Simulation summary

MACE-MPA-0+D3(BJ) (machine-learned potential) run on Al4In2As5Sb in P3m1 finished: Voigt–Reuss–Hill shear modulus = 27.70 GPa, Young's modulus E in the Hill approximation = 73.17 GPa, elastic stiffness coefficient c11 = 106.5 GPa, elastic stiffness coefficient c12 = 54.37 GPa, elastic stiffness coefficient c13 = 39.99 GPa, elastic stiffness coefficient c33 = 131.9 GPa
r2SCAN run on Al12Cr in Im-3 finished: polycrystalline Poisson's ratio ν (Hill average) = 0.233, longitudinal sound speed in the polycrystalline material = 7.705 km s⁻¹, transverse sound velocity vt of the polycrystalline aggregate = 4.545 km s⁻¹, θD^el = 596.0 K
SevenNet-l3i5+D3(BJ) (machine-learned potential) run on CBr2OS in P21/c, keeping the CCl2OS lattice (remark: doubtful: it relaxed to a cell whose proportions differ from the given one's by over 8%) finished: compression modulus = 12 GPa
WC run on Pd4MnW in P4/mmm (remark: not the ground state) finished: net magnetic moment μ = 0.75 μB/atom
r2SCAN run on Ni2PdLa3 in P4/mmm finished: elastic stiffness coefficient c33 = 115.2 GPa, elastic stiffness coefficient c44 = 8.77 GPa, polycrystalline Poisson's ratio ν (Hill average) = 0.399, longitudinal sound speed in the polycrystalline material = 3.413 km s⁻¹, transverse sound velocity vt of the polycrystalline aggregate = 1.398 km s⁻¹, θD^el = 165.9 K
r2SCAN+SOC run on Al4YLaCa2Si4 in C2/m (remark: doubtful: it includes the strain energy of another functional's geometry) finished: enthalpy of formation = -0.53 eV/atom
MACE-MPA-0 (machine-learned potential) run on Gd2MnIr4As3 in P-4m2 (remark: without LO-TO splitting) finished: highest Γ-point phonon frequency = 262 cm-1
HSE06 run on Al5CuPtAg in P4mm, ε_[001] = +0.75%, uniaxial finished: calculated bandgap energy = 0.00 eV
SCC-DFTB+LJ (tight binding) run on C18H12N4 in P-1, at 1.5 gigapascals finished: calculated bandgap energy = 1.95 eV
PBEsol+DMFT run on Nb2Co8NiGa in P3m1 finished: max. long-lived d moment (PM state) = 0.645 μ_B, max. instantaneous d moment = 1.743 μ_B, QP mass enhancement = 1.629
SG4 run on In2GeS in Pmn21 finished: calculated bandgap energy = 0.00 eV
LDA run on C6H9N3S2 in P21 finished: hole conductivity effective mass (directional harmonic mean) = 2.997 m_e
PET-OMat-S (machine-learned potential) run on Sn4ZnFe2 in R-3m (remark: not the ground state) finished: Voigt–Reuss–Hill shear modulus = 24.52 GPa, Young's modulus E in the Hill approximation = 61.98 GPa, elastic stiffness coefficient c11 = 69.91 GPa, elastic stiffness coefficient c12 = 31.45 GPa, elastic stiffness coefficient c13 = 21.59 GPa, elastic stiffness coefficient c33 = 108.4 GPa
TM run on InLaS2 in R-3m, at 0.5 gigapascals finished: volume per atom = 27.9 Å3/atom
rMS-RPBEl run on Si in C2/m finished: hole conductivity effective mass (directional harmonic mean) = 0.276 m_e [experiment: Si (Fd-3m): hole mass = 0.49 m_e (300 K)]
r2SCAN run on TlBaO3 in Pm-3m finished: compression modulus = 111 GPa